Simulation summary

Compound & Method & Remark & Result \\
\hline
ZrO$_2$(111) (Fm-3m) covered by SrTl(111) (Pm-3m) & r²SCAN+rVV10 & - & shortest interfacial contact distance 2.48 Å; interface dipole potential -0.16 eV \\
NbIr(110) (P4/mmm) contact on PtP$_2$(100) (Pa-3) & r²SCAN+rVV10 with HSE06 band edges & this method failed a lab check: a barrier's change between two metals on one substrate & φ$_{Bn}$ 1.00 eV; φ$_{Bp}$ 0.76 eV \\